First-principles data

Crystal & Case & Theory & Remark & Result \\
\hline
clean Si(001)-(2×1) with the top three layers replaced by Ge & reaction Si2H6(g) → SiH3* + SiH3* (dissociative adsorption; the two halves go to the two atoms of one dimer) at whichever two nearby dimer atoms give the lowest path (bare Ge and bare Ge), surface supercell of 2.36 nm² & HSE06-D3(BJ)//r2SCAN+rVV10 & not checked against measurements & energy of adsorption before reaction, with negative values for bound states -0.74 eV; energy of the product relative to the separated reactants -2.12 eV \\
Si(111):H with one H per top Si & etch step (*Si)SiH2Cl + H(g) → *Si• + SiH3Cl(g) (H• breaking the last Si-Si back bond), cell area 1.15 nm² & HSE06-D3(BJ)//r2SCAN+rVV10 with a ωB97M-V cluster correction & not checked against measurements & energy of adsorption before the reaction step (negative if bound) 0.04 eV; energy of the separated products relative to the separated reactants -0.86 eV; reaction energy to the adsorbed products, referenced to the separated reactants, excluding desorption -1.19 eV; ΔE$_{des}$ of the gaseous product 0.33 eV \\